Simulation summary

| Compound | Symmetry | System | Method | Remark | Ionisation energy [eV] |
|---|---|---|---|---|---|
| triclinic PtTeSe4 | P-1, triclinic | sheet, 2 layers | TM | - | 5.15 |
| (010)-oriented orthorhombic RbAu2PSe4 surface | I222, orthorhombic | 4.0 Å film | HSE06 | - | 5.81 |
| (100)-oriented tetragonal NaBaAgSnSe4 surface | I-4, tetragonal | 11.1 Å film | optB88-vdW | - | 5.79 |
| (100)-oriented tetragonal Cs2NiBr5 surface | I4mm, tetragonal | 15.0 Å film | r2SCAN+rVV10 | - | 6.29 |
| (010)-oriented monoclinic AgOF surface | C2/m, monoclinic | 9.6 Å film | HISS | doubtful: the cells may be in different spin or electronic states, so their differences needn't come from the stated change | 6.89 |
| (110)-oriented tetragonal ordered Ga0.5Al0.5Bi surface | I-42d, tetragonal | 9.0 Å film | MS-B86bl | - | 4.14 |
| (11-20)-oriented rhombohedral CsYbS2 surface | R-3m, rhombohedral | 5.9 Å film | HSE12s | 4f levels left out | 4.38 |
| trigonal InSbSe3 | P3m1, trigonal | sheet, 3 layers | rVV10 | doubtful | 5.00 |
| (010)-oriented monoclinic ordered GaP0.5As0.5 surface | P2_1/m, monoclinic | 17.6 Å film | WC | - | 4.83 |
| (11-20)-oriented rhombohedral CuHfNS surface | R-3m, rhombohedral | 5.4 Å film | r2SCAN | - | 4.95 |
| IrSbS | Pca21 | (100) surface, 9.0 Å film | HISS | - | 5.47 |
| (010)-oriented orthorhombic ordered Cd0.2Hg0.6Zn0.2Se surface | Imm2, orthorhombic | 8.5 Å film | r2SCAN+D4 | - | 5.62 |
| (100)-oriented tetragonal KCdAs surface | P4/nmm, tetragonal | 4.5 Å film | optB88-vdW | - | 2.26 |
| (001)-oriented monoclinic CsAu2F7 surface | C2/c, monoclinic | 6.3 Å film | HISS+SOC | - | 9.82 |
| (11-20)-oriented trigonal ordered In0.75Ga0.25As surface | P3m1, trigonal | 4.2 Å film | HSE06 | - | 5.82 |
| trigonal Ca2PbI6 | P-31m, trigonal | sheet, 3 layers | LDA | - | 6.60 |